## the gas-phase silylation Mo((CH3)3CN)2Cl2 + Si2H6 → Mo((CH3)3CN)2(SiH3)Cl + SiH3Cl
transition-state theory with Eckart tunneling on ωB97M-V//ωB97X-D3(BJ) results
remark: not checked against measurements
log10 rate constant (cm3 molecule-1 s-1, 100 °C, high-P limit): -32.7
log10 rate constant (cm3 molecule-1 s-1, 200 °C, high-P limit): -29.2
log10 rate constant (cm3 molecule-1 s-1, 300 °C, high-P limit): -26.8
log10 rate constant (cm3 molecule-1 s-1, 400 °C, high-P limit): -25.1

## amorphous phase of InGaZnO₄ (270 K/ps quench), Zn atom (bonded to 4 O; 3.00 Å from the defect) at an O vacancy holding one H (charge -1; as H on metal; the missing O was bonded to 1 In, 1 Ga and 2 Zn; nearest metals Ga at 1.7 Å, Zn at 1.9 Å, In at 2.1 Å, Zn at 2.2 Å and Zn at 3.4 Å)
r2SCAN results
remark: such values missed their lab check; a learned potential made the glass; metals trap two of the electrons, and in HSE06 such forms are almost never as stable as charge +1
nuclear quadrupole coupling constant C_Q of ⁶⁷Zn: 24.8 MHz
EFG tensor asymmetry: 0.78